DFT results

According to DFT-PBEsol, CdZnGeO4 (space group Imma) (+1.5% biaxial strain in the (010) plane, other dimensions held) has a mean in-plane stress, positive in tension of 5.184 GPa.

According to DFT-PBEsol, Cs2SnGeBr3Cl3 (space group #47) (under biaxial strain of +1.5% in the (001) plane) has a mean in-plane stress, positive in tension of 0.876 GPa.